Simulation summary

Compound, Symmetry, Functional, Remark, Enthalpy of formation [eV atom⁻¹]
intermetallic NbRhCuIn, #216, r2SCAN+rVV10, -, -0.28
Ca4NiO6, R-3c, r2SCAN+rVV10, -, -2.70
intermetallic NbPtNi4, #216, SevenNet-0 (machine-learned potential), -, -0.32
NbMoSe3Te, #31, r2SCAN+D3(BJ), -, -0.72
intermetallic Cu2Au6In, #71, PET-MAD-S 1.6 (machine-learned potential), -, -0.05
Hf2TaSe3Te3, #8, DFT (LDA), doubtful: it includes the strain energy of another functional's geometry, -0.86
Ti6Ga2Se (titanium gallium selenide), #225, r2SCAN+SOC, -, -0.36
YRuSb2 (yttrium ruthenium antimonide), #129, r2SCAN+SOC, -, -0.73